r2SCAN on HSE06 geometries gives a Sc atom occupying an Al lattice site next to a Be atom occupying an Al lattice site in aluminium nitride (AlN) (+1 charge state, S = 1, near-C1 symmetry) a net spin on all the Al atoms of 0.01 electrons, a net spin on all the Be atoms of 0.00 electrons, a net spin on all the N atoms of 1.93 electrons and a net spin on all the Sc atoms of 0.06 electrons.

PBEsol at r2SCAN's lattice predicts that a B atom occupying a C lattice site in 4H-carborundum (4H, q = 0, approximately C_3v) has a mean distance from B to 4 Si neighbours (for the defect's B, 96-site cell, one k-point) of 1.934 Å.

r2SCAN gives cleavage through a sheet of interstitial Li in the (10-10) plane of GaN [P63mc] (wurtzite structure, 1.51 Li per nm² or 1 per 4 primitive cells of the plane, neutral cell, cut between atomic planes 1.84 Å apart, with Ga and N outermost on both sides) (remark: on a k-mesh that may miss the band edges) a computed band gap (rigidly separated, far apart) of 0.00 eV.

r2SCAN predicts that Rh at the coincidence interface of Mo(001) with TiN(001) (substituting on the most compressed Mo site, one solute atom per 0.79 nm², matched at 8:9 surface cells, rotated by 45°, TiN strained by -0.7% and -0.7%) (remark: not checked against measurements; an idealized interface, with no sites tried inside the TiN) has a segregation energy from a substitutional site in bulk Mo (negative if bound) of -0.99 eV.

r2SCAN ΔSCF gives an In atom (with a share of the trapped electrons; neighbours O at 2.11, 2.19, 2.20 and 2.22 Å; nearest metal In at 2.96 Å; 1.9 Å from the defect) at an O vacancy (charge 0; the missing O was bonded to 4 In; nearest metals In at 1.8 Å, In at 1.9 Å, In at 1.9 Å, In at 3.6 Å and In at 3.7 Å) in amorphous In-Ga-Zn oxide (In:Ga:Zn = 5:1:3) (remark: not checked against measurements; a learned potential made the glass) a core-level In 3d binding-energy shift (relative to its element's mean in the defect-free film) of -0.12 eV.

r2SCAN+rVV10//rev-vdW-DF2 predicts that N2 adsorbed on Ru(0001) precovered with hexafluoroacetylacetonate at 1.3 per nm² (1.59 nm² cell, hfac: hexafluoroacetylacetonate) (remark: the same calculation in rev-vdW-DF2 missed its lab check on clean surfaces; the clean surface's cell may differ in width) has a change in adsorption energy from the clean surface (positive if weaker) of -0.08 eV.

r2SCAN gives an O atom (bonded to 5 Zn; 3.33 Å from the defect) at interstitial H (charge +1; as a hydroxyl; nearest metals Zn at 2.4 Å, Zn at 2.5 Å, Zn at 2.5 Å, Zn at 2.6 Å and Zn at 2.6 Å) in amorphous oxide of Ga and Zn in the atomic ratio 1:5 (remark: such values missed their lab check; a learned potential made the glass) a quadrupole coupling C_Q of ¹⁷O of 3.55 MHz and a field-gradient asymmetry η of 0.52.

optB86b-vdW on r2SCAN geometries predicts that La at a substitutional site in titanium (Ti) [P63/mmc, No. 194] (remark: not checked against measurements) has a solution energy (against bulk La) of 1.62 eV.

RPBE//rev-vdW-DF2 gives the reaction MoCp(CO)2(NO)* → MoCp(CO)(NO)* + CO* on Mo(321) precovered with 10.8 O per nm² (1.67 nm² of surface per periodic cell) an activation barrier from the adsorbed reactant of 0.76 eV, an energy of the transition state relative to the gas-phase reactant of 0.77 eV and an energy of the transition state less that on the clean surface, both relative to the gas of 3.57 eV.

LAK on r2SCAN geometries predicts that bulk AlN (P63mc) in which sulfur occupies 6.25% of the nitrogen positions (impurity density 3.0×10²¹ cm⁻³) (periodic dopants in charge state q = 0, undoped lattice parameters from r2SCAN, w/o SOC) (remark: not checked against measurements) has a shift of the valence band edge on doping (aligned at the host's cores) of -0.066 eV, a spectral weight kept by the valence band edge of 96 %, a share of the valence band edge on S of 6.1 %, a spin splitting of the valence band edge (minority minus majority) of 0.026 eV, a shift of the conduction band edge on doping (aligned at the host's cores) of -0.060 eV and a spectral weight kept by the conduction band edge of 51 %.

PBEsol ΔSCF on r2SCAN+rVV10 geometries gives a C atom (bonded to O and Mo; one of 6 alike) of intact adsorbed Mo(CO)6 on fluorinated monoclinic HfO2(001) surface with 7.6 bridging F atoms per nm² (θ = 0.95 nm⁻²) (remark: not checked against measurements; one of several forms of this termination; the surface is metastable, as it has a lower form) a core-level C 1s binding-energy shift (relative to C bonded to O and Mo in gaseous hexacarbonylmolybdenum) of 0.10 eV.

r2SCAN+rVV10 on rescaled r2SCAN geometries predicts that F migration by the interstitial mechanism in ZrC [Fm-3m] (at rest F takes a site of C and pushes that atom out) (remark: not checked against measurements; reaching this path from the most stable site may cost more) has a migration barrier for diffusion in three dimensions (without zero-point energy) of 3.20 eV and a migration barrier for diffusion in three dimensions (with zero-point energy from r2SCAN) of 3.22 eV.

r2SCAN+rVV10 gives the etch step (*Si)SiF3 + Br(g) → *Si• + SiBrF3(g) (Br• breaking the last Si-Si back bond; once the site has reacted with 2 F2) on Si(100)-(2×1), with one F on each dimer atom (1.18 nm² cell) (remark: without the halogen atom's spin-orbit coupling) a zero-point correction to the transition-state energy (relative to the separated reactants) of -0.01 eV, a zero-point correction to the adsorption energy before reaction of 0 eV and a zero-point correction to the reaction energy (from the separated reactants to the separated products) of 0.00 eV.

r2SCAN+rVV10//rev-vdW-DF2 predicts that C2H4_ads on iridium (100) (remark: the same calculation in rev-vdW-DF2 missed its lab check) has an adsorption energy (negative if bound) of -1.92 eV and a formation energy (against CH4(g) and H2(g)) of 0.70 eV.

HSE06 predicts that a regular Si-Si bond with added F near the interface of SiO2 on Si0.75Ge0.25(001) strained to Si (1.5 Å into the Si0.75Ge0.25 from interface 1) (remark: one site in one model; the passivant doesn't stay bonded at the defect; the defect moves or rebonds away from this site; its depth differs with its charge) has a net spin moment (charge state 0) of 1 μB, a length of the F atom's shortest bond, to Si (charge state 0) of 1.593 Å, an intrinsic atomic orbital (IAO) charge of the F atom (charge state 0) of -0.54 e and a largest Hirshfeld spin of one atom, on Ge (charge state 0) of 0.52 μB.

r2SCAN+rVV10 predicts that the Ag(001)/wz-AlN(0001)/Ag(001) heterostructure under short-circuit conditions (8 cation planes thick, fcc Ag strained to fit the film, abrupt single-domain model, at the interface that the polarization points toward) (remark: not checked against measurements; the electrode is strained by up to 7.0%; an electrode reconstructed) has a distance from the film's outermost cations to the electrode's first plane of 2.38 Å, a buckling of the electrode's first plane of 0.19 Å, a Bader charge of the nearer half of the electrode of -4.41 e/nm², a mean Bader charge of the film's outermost N of -2.39 e and a greatest height of the film's N beyond its outermost cations of -0.59 Å.